{"formula": "Zr₄HfSe₇Te₃", "sg": "No. 156", "case": "V_Se⁰ center (site 2 of 7), vs. pure elements, 45 atoms/cell", "xc": "HSE06+D3(BJ)", "remark": "doubtful: it includes the strain energy of another functional's geometry", "formation energy [eV]": 4.50}
{"formula": "Ag₆AuPd", "sg": "No. 187", "case": "Agᵢ⁰ center, vs. pure elements, 24 atoms/cell", "xc": "AM05", "remark": "doubtful: it includes the strain energy of another functional's geometry", "formation energy [eV]": 2.65}
{"formula": "SrGeP2O8", "sg": "C2/c", "case": "neutral P vacancy, 48-atom cell", "xc": "r²SCAN+D3(BJ)", "net spin moment of the cell [μB]": 1, "largest spin moment on one atom [μB]": 0.653}
{"formula": "stannite HgCu₂SiTe₄", "sg": "No. 121", "xc": "DFT (PBEsol)", "calculated gap between filled and empty levels [eV]": 0.041}
{"formula": "WSrO₄", "sg": "No. 15", "case": "Ta_Sr center, sublattice concentration 1/4", "xc": "DFT (LDA)", "remark": "doubtful: the moment doesn't fit the electron count, so bands are partly filled on this k-mesh", "net spin moment of the cell [μB]": 0.778, "largest spin moment on one atom [μB]": 0.080}
{"formula": "(100) Co₄HfAs₂ surface", "sg": "No. 136", "case": "7.0 Å slab", "xc": "hybrid DFT (HSE06)", "density of states within about 0.2 eV of the Fermi level [states/eV per atom]": 0.143, "spin polarisation near the Fermi level [%]": 85.33, "largest spin moment on one atom [μB]": 2.046}
{"formula": "Mg7Zn", "sg": "P3m1", "xc": "vdW-DF2", "density of states within about 0.4 eV of the Fermi level [states/eV per atom]": 0.371}
{"formula": "(010) Cr₂O₃ surface", "sg": "No. 71", "case": "7.7 Å slab", "xc": "PBEsol+U", "remark": "not the ground state", "electron affinity [eV]": 3.88, "experiment": "Cr2O3 (R-3c): electron affinity = 3.93 eV"}
{"formula": "(010) NbTiZrN₃ surface", "sg": "No. 15", "case": "9.3 Å slab", "xc": "SevenNet-0 (machine-learned potential)", "surface energy [J/m2]": 2.07}
{"formula": "NiSc₂Zn", "sg": "No. 123", "xc": "PET-OMat-S (machine-learned potential)", "volume [Å³/atom]": 17.3}
{"formula": "Ti6PtIn", "sg": "Pm-3", "case": "neutral In-on-Ti antisite, 32-atom cell", "xc": "BEEF-vdW", "density of states within about 0.4 eV of the Fermi level [states/eV per atom]": 1.233}
{"formula": "Cd₂Ca₄AsPSb₂", "sg": "No. 8", "xc": "TPSS", "formation energy [eV/atom]": -0.90}